formula & symmetry & case & functional & remark & heat of formation [eV per atom] \\
\hline
BaNiRuGe₂ & I4̄m2, no. 119 & - & DFT-LDA & doubtful: it includes the strain energy of another functional's geometry & -0.46 \\
Pd₂S₃ & Pmmn, no. 59 & atomically thin sheet, 1-layer-thick film & DFT (r2SCAN) & doubtful: it includes the strain energy of another functional's geometry & -0.34 \\
VMnCoSi & F4̄3m, no. 216 & - & DFT (r2SCAN) & doubtful: it includes the strain energy of another functional's geometry & -0.41 \\
MgIrNiGa & F4̄3m, no. 216 & - & MACE-MPA-0 (machine-learned potential) & - & -0.40 \\
ZrMoSi & Pnma, no. 62 & - & DFT-LDA & doubtful: it includes the strain energy of another functional's geometry & -0.75 \\
ZrSnSe₄ & Imm2, no. 44 & atomically thin sheet, 1-layer-thick film & DFT (r2SCAN) & doubtful: it includes the strain energy of another functional's geometry & -0.93 \\
WMo₄Si₃ & I4/mcm, no. 140 & - & r²SCAN+SOC & doubtful: it includes the strain energy of another functional's geometry & -0.35 \\
HfTiCr₆C₄N₄ & P1̄, no. 2 & - & SevenNet-l3i5 (machine-learned potential) & - & -0.41 \\